When the W_Ru + O_i defect complex in Ru (P6_3/mmc) (separated by 3.14 Å, 2 host atoms adjacent to both, 4 Ru around O, 96-site supercell) is calculated with r2SCAN (remark: not checked against measurements; the interaction reaches far, so further shells and periodic images may matter), the binding energy (positive if they attract) is -0.076 eV.
We ran r2SCAN on the H-O pair (interstitial H and interstitial O) in Co (Fm-3m) (108-site supercell, 3.56 Å apart, sharing 1 host neighbour, H beside 6 Co, O beside 6 Co) (remark: not checked against measurements; r2SCAN overstates cobalt's moment) and found that its binding energy (positive if they attract) is -0.057 eV.
When a pair of substitutional copper atoms on the Mo sublattice of Mo (Im-3m) (108-site supercell, pair separation 4.44 Å, lattice-site separation 4.46 Å, 2 common host neighbors) is calculated with PBEsol on rescaled r²SCAN geometries (remark: the same calculation in r2SCAN missed its lab check on indium's pairs in Cu and Ag), the binding energy (positive if they attract) is 0.014 eV.
When the substitutional Ni-P pair (both on Cu sites) in Cu (Fm-3m) (108-site supercell, pair separation 4.39 Å, lattice-site separation 4.37 Å, 2 common host neighbors) is calculated with PBEsol on rescaled r²SCAN geometries (remark: the same calculation in r2SCAN missed its lab check on indium's pairs in Cu and Ag; may not be converged with the k-mesh), the binding energy (positive if they attract) is 0.006 eV.
We ran r2SCAN on the N_Ni–O_Ni defect pair, with both N and O off-center, in NiSi (Pnma) (MnP-type structure, 96-site supercell, pair separation 2.67 Å, ideal site separation 3.85 Å, 1 shared host neighbour(s), N coordinated by 3 Si and 1 Ni, O coordinated by 3 Si) (remark: not checked against measurements; may include binding to the vacancies beside the guests; the interaction reaches far, so further shells and periodic images may matter) and found that its binding energy (positive if they attract) is 0.692 eV.
We ran PBEsol on rescaled r²SCAN geometries on the Ti_Al + C_i defect complex in RuAl (Pm-3m) (CsCl structure, 108-atom host supercell) (remark: not checked against measurements) and found that its binding energy (of the most stable configuration found, positive if they attract) is 0.083 eV.
When the Ta_Al + O_i defect complex in Al (Fm-3m) (separated by 3.49 Å, 2 host atoms adjacent to both, 4 Al around O, 108-site supercell) is calculated with RPBE on rescaled r²SCAN geometries (remark: not checked against measurements; the interaction reaches far, so further shells and periodic images may matter; may not be converged with the k-mesh), the binding energy (positive if they attract) is -0.038 eV.
We ran RPBE on rev-vdW-DF2 geometries on one Hf atom on a free-standing 1H-NbS2 monolayer with a top-bottom S vacancy pair at the closest possible separation (remark: the same calculation in r2SCAN+rVV10 missed its lab check; a lower state that displaces an atom of the sheet isn't counted) and found that its binding energy (at its deepest site, against the free atom, positive if bound) is 6.50 eV and its energy relative to an adatom on the pristine sheet (at its deepest site) is 0.38 eV.
We ran rev-vdW-DF2 on r²SCAN+rVV10 geometries on single K atom on freestanding monolayer 1H-MoSe2 with one Mo and three adjacent Se atoms removed from the upper face (remark: the same calculation in r2SCAN+rVV10 missed its lab check) and found that its binding energy (at its deepest site, against the free atom, positive if bound) is 2.45 eV, its energy relative to the free atom (at the transition state for passing through) is 0.11 eV, its energy relative to an adatom on the pristine sheet (at its deepest site) is -1.18 eV and its energy relative to an adatom on the pristine sheet (at the transition state for passing through) is 1.38 eV.